Calculated properties

With SevenNet-l3i5 (machine-learned potential), we obtain for K3S2O in P3 (+1.6% (0001) biaxial strain) an energy relative to the unstrained cell of 2.036 meV/atom and a mean in-plane stress, positive in tension of 0.742 GPa.